PET-OMat-S (machine-learned potential) run on B3 zinc monoxide, +1% biaxial strain in the (111) plane finished: strain energy per atom = 1.825 meV atom⁻¹, mean in-plane stress (negative in compression) = 2.309 GPa
GFN1-xTB (tight binding) run on CuAu-ordered InGaP2 (P-4m2), +3% biaxial strain in the (001) plane finished: strain energy per atom = 12.06 meV atom⁻¹, mean in-plane stress (negative in compression) = 2.594 GPa
rigid-ion Morse (force field) run on ordered Mg0.5Zn0.5O (R3m, #160), +2.25% uniaxial strain along [11-20] finished: strain energy per atom = 1.491 meV atom⁻¹, uniaxial stress (tension positive) = 1.711 GPa
GFN1-xTB (tight binding) run on Pd (Fm-3m), +0.75% biaxial strain in the (001) plane finished: strain energy per atom = -0.071 meV atom⁻¹, mean in-plane stress (negative in compression) = 0.164 GPa
MS2 run on fluorite cadmium difluoride, +2.4% biaxial strain in the (001) plane finished: strain energy per atom = 8.360 meV atom⁻¹, mean in-plane stress (negative in compression) = 4.536 GPa
PET-OMat-S (machine-learned potential) run on gamma-titanium monoaluminide, +1% uniaxial strain along [110] finished: strain energy per atom = 0.598 meV atom⁻¹, uniaxial stress (tension positive) = 1.139 GPa
PET-MAD-S 1.6 (machine-learned potential) run on ordered Sc0.5In0.5N (P3m1, #156), -3% biaxial strain in the (0001) plane finished: strain energy per atom = 17.36 meV atom⁻¹, mean in-plane stress (negative in compression) = -6.553 GPa
r²SCAN run on GaBAsSb (R3m, #160), +0.8% biaxial strain in the (0001) plane finished: strain energy per atom = 1.668 meV atom⁻¹, mean in-plane stress (negative in compression) = 1.598 GPa
PET-MAD-S 1.6 (machine-learned potential) run on tetragonal lead(II) titanate, -2.4% biaxial strain in the (001) plane, other dimensions held finished: strain energy per atom = 15.68 meV atom⁻¹, mean in-plane stress (negative in compression) = -8.531 GPa
Tersoff (force field) run on wurtzite gallium mononitride, -3% biaxial strain in the (0001) plane finished: strain energy per atom = 28.17 meV atom⁻¹, mean in-plane stress (negative in compression) = -13.62 GPa
GGA-PBEsol run on HfSiC2 (R3m, #160), +2% uniaxial strain along [0001] finished: strain energy per atom = 5.051 meV atom⁻¹, uniaxial stress (tension positive) = 6.396 GPa
PET-OMAD-S (machine-learned potential) run on half-Heusler HfNiSn (F-43m), +2.4% biaxial strain in the (001) plane finished: strain energy per atom = 16.70 meV atom⁻¹, mean in-plane stress (negative in compression) = 5.851 GPa
MEAM (force field) run on B1 titanium(IV) carbide, +2.4% biaxial strain in the (001) plane, other dimensions held finished: strain energy per atom = 22.55 meV atom⁻¹, mean in-plane stress (negative in compression) = 13.13 GPa
PBEsol+D3(BJ) run on 2H-carborundum (P63mc, #186), +3% biaxial strain in the (0001) plane finished: strain energy per atom = 33.38 meV atom⁻¹, mean in-plane stress (negative in compression) = 16.34 GPa
r²SCAN run on zinc-blende ZnSe (F-43m, #216), +2% biaxial strain in the (001) plane finished: strain energy per atom = 4.591 meV atom⁻¹, mean in-plane stress (negative in compression) = 1.532 GPa
r²SCAN run on Li2O (Fm-3m), +2.4% biaxial strain in the (111) plane finished: strain energy per atom = 2.552 meV atom⁻¹, mean in-plane stress (negative in compression) = 3.741 GPa